Computed values

## C1 Si3 [P3m1, #156], under biaxial strain of -1.2% in the (0001) plane
r²SCAN results
mean atomic volume: 14.5 Å3/atom